Formula & System & Functional & Remark & Result \\
\hline
atomic H adsorbed on Ru(0001) precovered with 2.5 (MeCp) per nm² & periodic surface cell of 1.59 square nanometres & r2SCAN+rVV10//rev-vdW-DF2 & the same calculation in rev-vdW-DF2 missed its lab check on clean surfaces & formation energy relative to H$_{2}$(g) -0.70 eV \\
self-trapped holes (a peroxide at charge +2) in amorphous In-Zn oxide (In:Zn = 5:1) & on atoms within a few Å of a valence-band-top O site, original O–In bonds 2.16/2.16/2.25/2.49 Å, Fermi level at the conduction band minimum, vs the pristine film & r²SCAN & a learned potential made the glass; not checked against measurements, and a related check on crystals missed; one site in one model & E$_{f}$ (q = +2) 2.00 eV \\